formula & symmetry & theory & remark & formation energy per atom [eV/atom] & lab value \\
\hline
CdI2-type VCl2 & P-3m1 & RPBE & it relaxed far from the starting structure & -1.2 & formation enthalpy = -1.56 eV/atom (298 K) \\